First-principles data

[GGA-PBEsol] Hf2SnN (P63/mmc, #194), fixed Hf2GeN cell: lowest optical phonon at the zone centre (negative if imaginary) = 70.78 cm⁻¹
[r²SCAN] La4O4TeS (Cmmm, #65), biaxial ε∥ = -0.8%, (100) plane: energy relative to the unstrained cell = 1.260 meV/atom, mean in-plane stress, positive in tension = -1.204 GPa
[DFT-LDA] Al4PAsSb2 (P-4m2, #115): volume = 25 Å³ per atom
[GGA-PBEsol] Cu2CdGeSe2Te2 (Fmm2, #42): elastic Debye temperature = 219.6 K
[r²SCAN] GaAl4As4Sb (I-4m2, #119): hole mass (harmonic mean over directions) = 0.236 m_e
[DFT-LDA] CsRbK2OI2 (I4mm, #107): mean electron mass = 0.31 electron masses
[GGA-PBEsol] YCuS2 (P3m1) (remark: without LO-TO splitting): top optical phonon = 345 cm⁻¹
[HSE] CaCu2SiO4 (I-42m, #121) (remark: doubtful: it relaxed to a cell whose proportions differ from the given one's by over 8%; without LO-TO splitting): top optical phonon = 883 cm⁻¹
[GFN1-xTB (tight binding)] Al2Ga2P2AsSb (Pmm2, #25): volume = 23 Å³ per atom
[HSE] Au2CuPd2Sn (R3m): density of states within about 0.2 eV of the Fermi level = 0.293 states/eV per atom
[MACE-MPA-0 (machine-learned potential)] HfZrRu2Sb2 (P-4m2, #115): bulk modulus = 147 GPa
[GGA-PBEsol] BaCu3In (I4mm, #107): density of states within about 0.2 eV of the Fermi level = 0.414 states/eV per atom
[r²SCAN] TaCu3 (P4/mmm, #123): volume = 13 Å³ per atom
[HISS+SOC] Ag2GeSiS4 (Fmm2, #42): calculated smallest direct gap = 2.467 eV
[CHGNet 0.3.0 (machine-learned potential)] LaPdSn (P-62m): volume = 25 Å³ per atom
[MACE-MPA-0 (machine-learned potential)] La2RhSe (R-3m, #166) (remark: without LO-TO splitting): top optical phonon = 128 cm⁻¹